Computed values

1. the gas-phase protolysis YCl3 + HN(CH3)2 → Y(N(CH3)2)Cl2 + HCl: ωB97X-D3(BJ) interatomic distance R(Y-N) of the newly created bond in the first product 2.09 angstrom, first-product Mayer bond order for the newly created Y–N bond 1.00, Y Hirshfeld charge (first product) 0.85 e, new H–Cl bond length in the second product 1.28 angstrom, Mayer bond index for the H-Cl bond formed in the second product 0.99